First-principles data

crystal, space group, theory, result
monoclinic AlCu, "C2/m, No. 12", DFT (r2SCAN), "electrons per atom (filled shells, Cu 3d) 9.7; band centre from the Fermi level (filled shells, Cu 3d) -4.16 eV; electrons per atom (filled shells, Al 3p) 2.5; band centre from the Fermi level (filled shells, Al 3p) -4.68 eV"
monoclinic Cd2HgCs2Se4, "C2/m, No. 12", r2SCAN+rVV10, "electrons per atom (filled shells, Se 4p) 5.1; band centre from the valence band top (filled shells, Se 4p) -2.01 eV"
trigonal N2H8SnF6, "P-3m1, No. 164", r2SCAN+rVV10, "electrons per atom (filled shells, N 2p) 4.2; band centre from the valence band top (filled shells, N 2p) -5.08 eV; electrons per atom (filled shells, H 1s) 0.4; band centre from the valence band top (filled shells, H 1s) -5.14 eV; electrons per atom (filled shells, Sn 5s) 0.5; band centre from the valence band top (filled shells, Sn 5s) -4.80 eV"
triclinic Ag13Pt2, "P-1, No. 2", DFT (r2SCAN), "electrons per atom (filled shells, Pt 5d) 9.3; band centre from the Fermi level (filled shells, Pt 5d) -2.37 eV; electrons per atom (filled shells, Ag 4d) 9.9; band centre from the Fermi level (filled shells, Ag 4d) -4.70 eV"
orthorhombic Rh3OsPa4, "Pmm2, No. 25", DFT (r2SCAN), "electrons per atom (filled shells, Rh 4d) 8.0; band centre from the Fermi level (filled shells, Rh 4d) -3.60 eV"
tetragonal CuRh5La8, "I-4, No. 82", DFT (r2SCAN), "electrons per atom (filled shells, La 5d) 2.1; band centre from the Fermi level (filled shells, La 5d) -2.09 eV; electrons per atom (filled shells, La 4f) 0.2; band centre from the Fermi level (filled shells, La 4f) -1.99 eV; electrons per atom (filled shells, Rh 4d) 8.4; band centre from the Fermi level (filled shells, Rh 4d) -2.47 eV"
orthorhombic Rh3Si, "Pnma, No. 62", DFT (r2SCAN), "electrons per atom (filled shells, Rh 4d) 8.3; band centre from the Fermi level (filled shells, Rh 4d) -3.00 eV; electrons per atom (filled shells, Si 3p) 2.6; band centre from the Fermi level (filled shells, Si 3p) -4.76 eV"
orthorhombic GaWHf, "Pmmn, No. 59", DFT (r2SCAN), "electrons per atom (filled shells, Ga 4p) 2.5; band centre from the Fermi level (filled shells, Ga 4p) -2.91 eV"